Computed values

When Ba2Au3Ga4Ge in C222 is calculated with HSE12s, the density of states N(E) averaged over approximately E_F ± 0.4 eV is 0.439 states/eV per atom.

When neutral silicon on the gold site in YAuSi in Pnma, No. 62 (periodic cell with 24 atoms) is calculated with r²SCAN, the density of states N(E) averaged over approximately E_F ± 0.4 eV is 0.373 states/eV per atom.

When a vanadium dopant on a niobium site (site 2 of 2) in Nb2TiSiC4 in P3m1, No. 156 (1 in every 8 substituted) is calculated with WC, the density of states N(E) averaged over approximately E_F ± 0.4 eV is 0.437 states/eV per atom.

When B2 TiRu in Pm-3m is calculated with OFR2, the density of states N(E) averaged over approximately E_F ± 0.4 eV is 0.270 states/eV per atom.